Computed values

monoclinic In5As3S3 (No. 8) / r2SCAN meta-GGA / electronic permittivity by r2SCAN 8.10
monoclinic NaV4O9 (No. 7) / r2SCAN+U / shear modulus 39 GPa / Young's modulus 94 GPa
rhombohedral La4Te3S (No. 166) / r2SCAN+rVV10 / density 6.40 g/cm³ / energy above competing phases 16 meV/atom / cohesive energy 5.42 eV/atom / states at Fermi level 0.55 per eV per atom
tetragonal MgHgS2 (No. 122) / DD-RSH-CAM with spin-orbit coupling / calculated excess of the least direct gap over the band gap by DD-RSH-CAM 0.00 eV